DFT results

When Mn3Ni5 in Im-3m, cubic is calculated with rSCAN, the electronic DOS in a window of about ±0.2 eV centered on the Fermi energy is 0.727 states/eV per atom, the spin polarisation of the electronic states near the Fermi level is -60.94 % and the largest atomic spin magnetic moment is 3.668 μB.